{"formula": "rhombohedral barium bismuth oxide", "xc": "SCAN", "calculated VBM–CBM gap [eV]": 0.50}
{"formula": "TaNbBi2", "sg": "Pmm2, No. 25", "case": "-1% isotropic strain within the (010) plane", "xc": "LDA", "calculated VBM–CBM gap [eV]": 0.00}
{"formula": "tetracobalt nitride", "sg": "Pm-3m, No. 221", "case": "+3% isotropic strain within the (111) plane", "xc": "PBEsol+DMFT", "calculated VBM–CBM gap [eV]": 0.00}
{"formula": "LaZrBiO6", "sg": "P312, No. 149", "xc": "SCAN", "calculated VBM–CBM gap [eV]": 2.15}
{"formula": "sodium metaborate", "sg": "C2/c, No. 15", "case": "with the lattice vectors of AgBO2", "xc": "PBEsol0", "calculated VBM–CBM gap [eV]": 6.28}
{"formula": "LuInB2O6", "sg": "R-3, No. 148", "xc": "HSE06", "calculated VBM–CBM gap [eV]": 5.69}
{"formula": "RuPdZnGa", "sg": "F-43m, No. 216", "xc": "mBEEF", "calculated VBM–CBM gap [eV]": 0.00}
{"formula": "Zn5CdS4Te2", "sg": "Cm", "xc": "PBEsol+D3(BJ)", "calculated VBM–CBM gap [eV]": 0.71}
{"formula": "Rb3Na2I5", "sg": "Immm, No. 71", "xc": "HSEsol", "calculated VBM–CBM gap [eV]": 4.22}
{"formula": "SrCaTi2O6", "sg": "Imm2", "xc": "HISS", "calculated VBM–CBM gap [eV]": 4.43}
{"formula": "Ta2WMoC4", "sg": "P3m1, No. 156", "case": "with the lattice vectors of Ta2WMoN4", "xc": "r2SCAN", "calculated VBM–CBM gap [eV]": 0.00}
{"formula": "W2AgRh", "sg": "Pmm2", "xc": "r²SCAN+SOC", "calculated VBM–CBM gap [eV]": 0.00}
{"formula": "Zr4AlGa", "sg": "I422, No. 97", "xc": "HISS", "calculated VBM–CBM gap [eV]": 0.00}
{"formula": "Na3CuCl4", "sg": "I-42m, No. 121", "xc": "AM05", "calculated VBM–CBM gap [eV]": 2.05}
{"formula": "antimony(III) selenide", "sg": "P-1, No. 2", "measured": "Sb2Se3 (Pnma): band gap = 1.2 eV (300 K)", "xc": "r²SCAN+D3(BJ)", "calculated VBM–CBM gap [eV]": 1.22}
{"formula": "Ag4S3", "sg": "I4_1/amd, No. 141", "xc": "HSE06", "calculated VBM–CBM gap [eV]": 0.00}
{"formula": "TiCu2Si", "sg": "F-43m", "xc": "HSE06", "calculated VBM–CBM gap [eV]": 0.00}
{"formula": "BaSn2Ge2", "sg": "I4/mmm, No. 139", "xc": "r2SCAN", "calculated VBM–CBM gap [eV]": 0.00}
{"formula": "Zr3Ir2AgAl3", "sg": "P-62m, No. 189", "xc": "HSE06", "calculated VBM–CBM gap [eV]": 0.00}
{"formula": "ScTlSnBr6", "sg": "P312", "case": "+0.75% uniaxial strain along [1-100]", "xc": "HSE06", "calculated VBM–CBM gap [eV]": 3.51}
{"formula": "Zr3Ru3Ir3Al2In", "sg": "Imm2, No. 44", "xc": "SCAN", "remark": "doubtful: the gap is so narrow that the bands may be crossed or inverted", "calculated VBM–CBM gap [eV]": 0.13}
{"formula": "Ca2SSe", "sg": "P4/mmm", "case": "-0.75% biaxial strain in the (001) plane", "xc": "r²SCAN0", "calculated VBM–CBM gap [eV]": 4.15}
{"formula": "cubic indium(III) nitride", "measured": "band gap = 0.61 eV (zincblende, direct)", "xc": "HSE06", "calculated VBM–CBM gap [eV]": 0.47}
{"formula": "Mg2S3O", "sg": "P2_1, No. 4", "xc": "PBEsol", "calculated VBM–CBM gap [eV]": 1.56}
{"formula": "In2BP3", "sg": "I-4m2, No. 119", "case": "+3% [001] uniaxial strain", "xc": "TPSS", "calculated VBM–CBM gap [eV]": 0.32}
{"formula": "CaYPS", "sg": "R3m, No. 160", "xc": "r2SCAN", "calculated VBM–CBM gap [eV]": 0.91}
{"formula": "Na2Mg2SbAs", "sg": "P4/nmm, No. 129", "case": "m/n superlattice, m = 2, n = 2", "xc": "r2SCAN", "calculated VBM–CBM gap [eV]": 1.48}
{"formula": "In3Ga3Sb2P4", "sg": "Cm, No. 8", "case": "+0.8% isotropic strain within the (001) plane", "xc": "HSE06", "calculated VBM–CBM gap [eV]": 0.72}
{"formula": "Au4CuSn3", "sg": "Pmm2", "xc": "r²SCAN+SOC", "calculated VBM–CBM gap [eV]": 0.00}
{"formula": "SrCa2N2", "sg": "P-3m1, No. 164", "xc": "HSE06", "calculated VBM–CBM gap [eV]": 2.61}
{"formula": "aluminium niobate", "sg": "P2_12_12, No. 18", "xc": "GW (G₀W₀@r²SCAN)", "calculated VBM–CBM gap [eV]": 3.84}
{"formula": "3R-tungsten disulphide", "sg": "R3m, No. 160", "case": "+3.6% [11-20] uniaxial strain", "measured": "unstrained WS2 (3R, R3m): optical gap = 2.07 eV", "xc": "GFN1-xTB (tight binding)", "remark": "doubtful: it relaxed to a cell whose proportions differ from the given one's by over 8%", "calculated VBM–CBM gap [eV]": 1.47}